Simulation summary

At the r²SCAN level, the (310) face of Hf4NbN4 (I4/m, tetragonal) (remark: on (310), N next to Hf, H to Hf and Nb) shows a DFT-r2SCAN reaction barrier for NH3 dissociation from the adsorbed molecular precursor of 0.70 eV and a r2SCAN TS energy for NH3 dissociation relative to the gas-phase molecule and clean surface of -0.279 eV.
At the r²SCAN level, the (001) surface of NiCoAs2S2 (P21) (remark: on (001), N next to Co, H to As) shows a DFT-r2SCAN reaction barrier for NH3 dissociation from the adsorbed molecular precursor of 1.57 eV, a r2SCAN activation energy for NH3 dissociation from the gas phase of 0.57 eV, a r2SCAN dissociative adsorption energy of NH3 (adjacent fragments) of 0.54 eV and a r2SCAN TS energy for NH3 dissociation relative to the gas-phase molecule and clean surface of 0.571 eV.
At the r²SCAN level, the (110) surface of NbCoSn (F-43m) (remark: on (110), N next to Co and Nb, H to Co) shows a DFT-r2SCAN reaction barrier for NH3 dissociation from the adsorbed molecular precursor of 0.45 eV and a r2SCAN TS energy for NH3 dissociation relative to the gas-phase molecule and clean surface of -0.92 eV.
According to r²SCAN, the (0001) face of Tb4HgS2 (R-3m, rhombohedral) (remark: on (0001), next to Tb) has a DFT-r2SCAN reaction barrier for NH3 dissociation from the adsorbed molecular precursor of 0.63 eV, a r2SCAN TS energy for NH3 dissociation relative to the gas-phase molecule and clean surface of -0.335 eV and a r2SCAN dissociative adsorption energy of NH3 (adjacent fragments) of -3.01 eV.